DFT results

Within RPBE//rev-vdW-DF2, the loss of one H atom from adsorbed Ti(NH)I3 to the N/Ti-terminated TiN(100) surface, leaving TiNI3* and H* (remark: this method puts whole depositions too far uphill) is found to have a reaction energy with each species adsorbed separately of 0.93 eV.
The etch step (*O)SiF3 + ClF3(g) → *OClF2 + SiF4(g) (ClF3 breaking the last Si-O back bond; once the site has reacted with 1 HF) on a-SiO2 surface at a coverage of 4.1 F nm⁻² (scission of the 1.61 Å bond at the Si with starting bonds Si-F 1.56, 1.57, 1.57 Å and Si-O 1.61 Å, in-plane cell area 1.45 nm²) was studied in rev-vdW-DF2//r2SCAN+rVV10 (remark: not checked against measurements; one patch of a glass that a learned potential made; one site of one small amorphous model; other bonds change too; the surface is metastable, as it has a lower form), where its ΔE_rxn with reactants and products at infinite separation equals -0.03 eV and its reaction energy ΔEr (free reactants to adsorbed products, desorption excluded) equals -0.33 eV.
the reaction cyclo[CCCHCHCH]* → CCHCHCHC* on Al/Sc-terminated Al3Sc(111) was studied in optB88-vdW//rev-vdW-DF2 (remark: not checked against measurements), where its reaction energy with each species adsorbed separately equals 0.70 eV.
Within RPBE//rev-vdW-DF2, CH3CH(CH3)OH* -> CH3CH(CH3)O* + H* on γ-TiAl(110) with Al termination (remark: not checked against measurements) is found to have a reaction energy with each species adsorbed separately of -0.87 eV.